Computed values

Within PBEsol+DMFT, Ca2In4NiPt (Amm2) is found to have a maximum long-time d-shell magnetic moment in the paramagnetic phase of 0.037 Bohr magnetons, a largest instantaneous d-electron local moment of 0.938 Bohr magnetons and a mass enhancement m*/m of 1.056.

Within DFT-r2SCAN, Br4Cl2InRbSn (C2) (-2.4% biaxial strain in the (001) plane, other dimensions held) (remark: without LO-TO splitting) is found to have a maximum zone-center phonon frequency (no LO-TO splitting) of 245 cm-1.

Within r2SCAN+D3(BJ), GaHgITe (P3m1) is found to have a volume per atom of 33.3 Å³ per atom.

AlN2Y (P3m1) was studied in DFT-r2SCAN, where its unit-cell parameter a equals 3.464 Å, its unit cell dimension c equals 5.482 Å, its crystallographic density Dx equals 4.194 g cm⁻³, its average nearest-neighbor distance equals 1.978 Å, its d_min(Al–first shell) equals 1.850 Å and its longest Al–neighbour distance in the first coordination sphere equals 2.061 Å.

Within DFT-PBEsol, As8B3Ga5 (R3m) is found to have a formation energy from the elements of -0.02 eV atom⁻¹.

Within DFT (LDA), CN2Zn (R-3m) (remark: doubtful) is found to have a hole effective mass mh* harmonically averaged over directions of 0.892 mₑ.

Within DFT-PBEsol, LiRh2Zr (P4/mmm) (+3.6% shear strain between [110] and [001]) (remark: without LO-TO splitting) is found to have a maximum zone-center phonon frequency (no LO-TO splitting) of 459 cm-1.

As3B4P (Cm) was studied in DFT-r2SCAN, where its bulk modulus B equals 149 GPa.

SbF3 (Ama2) (at 2 GPa) was studied in HSE06+D3, where its lowest q = 0 optical phonon frequency ν_opt (minus sign if imaginary) equals 73.97 cm-1.

N6NbTa3V2 (P-6) was studied in DFT-PBEsol, where its C33 equals 669.6 GPa, its C44 equals 178.1 GPa, its Poisson's ratio νH in the Hill approximation equals 0.254, its isotropic aggregate VP equals 7.067 km/s, its polycrystalline transverse sound velocity equals 4.061 km/s and its Debye characteristic temperature from elastic data equals 613.4 K.

B2NP (P3m1) (+1.5% biaxial strain in the (11-20) plane) was studied in DFT-HSE06, where its calculated minimum direct band gap equals 1.655 eV.

Within DFT-PBEsol, Al3Cu2ScZnZr2 (Amm2) is found to have a volume per atom of 16.6 Å³ per atom.